When the neutral C interstitial in tetragonal Mg2Rh2Si (P4/mbm) (40-atom simulation cell, with respect to the elemental phases) is calculated with GGA-PBEsol, the E_form is 1.8 eV.
We ran SCAN+rVV10 on a neutral Pt monovacancy (next to 6 Al and 3 Hf) in trigonal HfPtAl (P31m) (27-atom simulation cell, with respect to the elemental phases) (remark: doubtful: it includes the strain energy of another functional's geometry) and found that its E_form is 4.7 eV.
When a neutral Hf monovacancy (site 1 of 3) in monoclinic ScHf5N6 (C2/m) (36-atom simulation cell, with respect to the elemental phases) is calculated with HSE (remark: doubtful: it includes the strain energy of another functional's geometry), the E_form is 1.6 eV.
When the neutral Li interstitial in orthorhombic TiPtSi (Pnma) (24-atom simulation cell, with respect to the elemental phases) is calculated with DFT-LDA (remark: doubtful: it includes the strain energy of another functional's geometry), the E_form is 2.7 eV.
When the neutral H interstitial in tetragonal Ta4Ru5Zn (P4/mmm) (40-atom simulation cell, with respect to the elemental phases) is calculated with PET-MAD-S 1.6 (machine-learned potential), the E_form is 0.5 eV.
When a neutral As monovacancy in hexagonal Ca6NiAs2 (P-62m) (27-atom simulation cell, with respect to the elemental phases) is calculated with r2SCAN+rVV10, the E_form is 3.8 eV.
When a neutral O interstitial in NbPd14Al (P4/mmm) (32-atom cell, from the pure elements) is calculated with GGA-PBEsol, the E_form is -0.1 eV.
When a neutral Au-on-Na antisite in Na3AuIn2 (Fd-3m) (24-atom cell, from the pure elements) is calculated with r²SCAN, the E_form is 0.1 eV.
When a neutral Sn monovacancy (site 1 of 2) in triclinic PbSn2S3 (P-1) (36-atom simulation cell, with respect to the elemental phases) is calculated with r²SCAN, the E_form is 2.1 eV.
When a neutral Co monovacancy (site 2 of 4) in trigonal TaNb2WCo8 (P3m1) (36-atom simulation cell, with respect to the elemental phases) is calculated with r2SCAN+rVV10 (remark: doubtful: the cells may be in different spin or electronic states, so their differences needn't come from the stated change), the E_form is -0.6 eV.
When a neutral S monovacancy (next to 2 Ti and 1 W) in orthorhombic ordered TiW0.5Mo0.5S4 (Pmm2) (24-atom simulation cell, with respect to the elemental phases) is calculated with optB88-vdW (remark: doubtful: it includes the strain energy of another functional's geometry), the E_form is 2.3 eV.
We ran GGA-PBEsol on a neutral C monovacancy in monoclinic sodium trithiocarbonate (C2/c) (36-atom simulation cell, with respect to the elemental phases) and found that its E_form is -0.3 eV.
We ran HSE on a neutral Al-on-B antisite defect (site 2 of 2) in orthorhombic AlB4N5 (Imm2) (50-atom simulation cell, with respect to the elemental phases) and found that its E_form is 1.3 eV.
When a neutral As monovacancy (site 1 of 2) in monoclinic Ga6AlP5As2 (Cm) (42-atom simulation cell, with respect to the elemental phases) is calculated with DFT-LDA (remark: doubtful: it includes the strain energy of another functional's geometry), the E_form is 3.6 eV.
When a neutral Ca vacancy in CaLa2Zn (Immm) (36-atom cell, from the pure elements) is calculated with MACE-MPA-0 (machine-learned potential), the E_form is 1.5 eV.
When a neutral Pd monovacancy in tetragonal ScPdGa5 (P4/mmm) (28-atom simulation cell, with respect to the elemental phases) is calculated with r2SCAN+rVV10, the E_form is 1.7 eV.
We ran r²SCAN on a neutral Se vacancy (next to 1 Ca and 2 Th) in Rb2CaThSe4 (P2/m) (32-atom cell, from the pure elements) and found that its E_form is 5.1 eV.
When a neutral Si monovacancy in orthorhombic Rb2SiAs2 (Ibam) (30-atom simulation cell, with respect to the elemental phases) is calculated with DFT-LDA (remark: doubtful: it includes the strain energy of another functional's geometry), the E_form is 2.9 eV.
We ran PET-OMat-S (machine-learned potential) on a neutral Ir monovacancy (next to 10 Ir and 2 V) in tetragonal VIr8 (I4/mmm) (V-rich case, periodic cell with 27 atoms) and found that its E_form is 2.1 eV.
When a neutral Pd monovacancy (next to 2 Al, 2 Hf and 8 Pd) in tetragonal HfPd6Al (P4/mmm) (32-atom simulation cell, with respect to the elemental phases) is calculated with HSE (remark: doubtful: it includes the strain energy of another functional's geometry), the E_form is 2.1 eV.
When a neutral Ag monovacancy in trigonal RbAg3Te2 (P-3m1) (36-atom simulation cell, with respect to the elemental phases) is calculated with r²SCAN, the E_form is 1.0 eV.
When a neutral S vacancy (site 2 of 3) in TiPtS3Se (Cm) (36-atom cell, from the pure elements) is calculated with r2SCAN+D3(BJ), the E_form is 1.9 eV.
We ran r²SCAN on a neutral Ga-on-Bi antisite defect in orthorhombic BiGaO3 (Pnma) (40-atom simulation cell, with respect to the elemental phases) and found that its E_form is -0.7 eV.
When a neutral Ge vacancy in W3MoGe2Si6 (C2/m) (36-atom cell, from the pure elements) is calculated with MACE-MPA-0 (machine-learned potential), the E_form is 1.1 eV.